Calculated properties

## gaseous MoO2F2, at 10 Pa with 100 Pa N₂ as the bath gas
unimolecular rate theory on ωB97M-V//PBE0-D3(BJ) results
remark: this method missed its lab check on main-group rates
lg(k_upper / s⁻¹) at 100 °C, one-step unimolecular decomposition, sum over channels: -58.1
lg(k_upper / s⁻¹) at 200 °C, one-step unimolecular decomposition, sum over channels: -42.4
lg(k_upper / s⁻¹) at 300 °C, one-step unimolecular decomposition, sum over channels: -32.4
lg(k_upper / s⁻¹) at 400 °C, one-step unimolecular decomposition, sum over channels: -25.4

## gaseous Ru(CH2CHCHCH2)(PhEt), 10 Pa in 100 Pa of N2, PhEt: ethylbenzene
unimolecular rate theory on r2SCAN-D4//PBE0-D3(BJ) results
remark: the same calculation in ωB97M-V missed its lab check on main-group rates
lg(k_upper / s⁻¹) at 100 °C, one-step unimolecular decomposition, sum over channels: -23.5
lg(k_upper / s⁻¹) at 200 °C, one-step unimolecular decomposition, sum over channels: -14.3
lg(k_upper / s⁻¹) at 300 °C, one-step unimolecular decomposition, sum over channels: -8.4
lg(k_upper / s⁻¹) at 400 °C, one-step unimolecular decomposition, sum over channels: -4.2
temperature at which the maximum estimate of the total one-step unimolecular dissociation rate reaches 0.01 s⁻¹: 470 °C

## gaseous AlBr3, 10 Pa in 100 Pa of N2
unimolecular rate theory on PBE0-D3(BJ) results
remark: the same calculation in ωB97M-V missed its lab check on main-group rates
lg(k_upper / s⁻¹) at 100 °C, one-step unimolecular decomposition, sum over channels: -40.8
lg(k_upper / s⁻¹) at 200 °C, one-step unimolecular decomposition, sum over channels: -29.5
lg(k_upper / s⁻¹) at 300 °C, one-step unimolecular decomposition, sum over channels: -22.2
lg(k_upper / s⁻¹) at 400 °C, one-step unimolecular decomposition, sum over channels: -17.2

## gaseous NH2CH2CH2NH2, at 10 Pa with 100 Pa N₂ as the bath gas
unimolecular rate theory on CCSD(T)//PBE0-D3(BJ) results
remark: the same calculation in ωB97M-V missed its lab check on main-group rates
lg(k_upper / s⁻¹) at 100 °C, one-step unimolecular decomposition, sum over channels: -25.1
lg(k_upper / s⁻¹) at 200 °C, one-step unimolecular decomposition, sum over channels: -15.7
lg(k_upper / s⁻¹) at 300 °C, one-step unimolecular decomposition, sum over channels: -9.6
lg(k_upper / s⁻¹) at 400 °C, one-step unimolecular decomposition, sum over channels: -5.4
temperature at which the maximum estimate of the total one-step unimolecular dissociation rate reaches 0.01 s⁻¹: 520 °C

## gaseous CH3NHCN, at 10 Pa with 100 Pa N₂ as the bath gas
unimolecular rate theory on r2SCAN-D4//PBE0-D3(BJ) results
remark: the same calculation in ωB97M-V missed its lab check on main-group rates; faster routes may be missing
lg(k_upper / s⁻¹) at 100 °C, one-step unimolecular decomposition, sum over channels: -21.2
lg(k_upper / s⁻¹) at 200 °C, one-step unimolecular decomposition, sum over channels: -13.5
lg(k_upper / s⁻¹) at 300 °C, one-step unimolecular decomposition, sum over channels: -8.5
lg(k_upper / s⁻¹) at 400 °C, one-step unimolecular decomposition, sum over channels: -5.2
temperature at which the maximum estimate of the total one-step unimolecular dissociation rate reaches 0.01 s⁻¹: 535 °C

## gaseous NbCl4, 10 Pa in 100 Pa of N2
unimolecular rate theory on PBE0-D3(BJ) results
remark: the same calculation in ωB97M-V missed its lab check on main-group rates
lg(k_upper / s⁻¹) at 100 °C, one-step unimolecular decomposition, sum over channels: -39.1
lg(k_upper / s⁻¹) at 200 °C, one-step unimolecular decomposition, sum over channels: -27.4
lg(k_upper / s⁻¹) at 300 °C, one-step unimolecular decomposition, sum over channels: -19.9
lg(k_upper / s⁻¹) at 400 °C, one-step unimolecular decomposition, sum over channels: -14.9

## gaseous Ni(acac)2, 10 Pa in 100 Pa of N2, acac: acetylacetonate
unimolecular rate theory on ωB97M(2)//PBE0-D3(BJ) results
remark: the same calculation in ωB97M-V missed its lab check on main-group rates; the fastest channel needs a change of spin, so may be far slower; a ground state's spin is unsure
lg(k_upper / s⁻¹) at 100 °C, one-step unimolecular decomposition, sum over channels: -21.8
lg(k_upper / s⁻¹) at 200 °C, one-step unimolecular decomposition, sum over channels: -12.4
lg(k_upper / s⁻¹) at 300 °C, one-step unimolecular decomposition, sum over channels: -6.2
lg(k_upper / s⁻¹) at 400 °C, one-step unimolecular decomposition, sum over channels: -1.9
temperature at which the maximum estimate of the total one-step unimolecular dissociation rate reaches 0.01 s⁻¹: 395 °C

## gaseous RuI3, at 10 Pa with 100 Pa N₂ as the bath gas
unimolecular rate theory on ωB97M-V//PBE0-D3(BJ) results
remark: this method missed its lab check on main-group rates; spin-orbit coupling is treated only roughly
lg(k_upper / s⁻¹) at 100 °C, one-step unimolecular decomposition, sum over channels: -5.8
lg(k_upper / s⁻¹) at 200 °C, one-step unimolecular decomposition, sum over channels: -2.4
lg(k_upper / s⁻¹) at 300 °C, one-step unimolecular decomposition, sum over channels: -0.2
lg(k_upper / s⁻¹) at 400 °C, one-step unimolecular decomposition, sum over channels: 1.2
temperature at which the maximum estimate of the total one-step unimolecular dissociation rate reaches 0.01 s⁻¹: 215 °C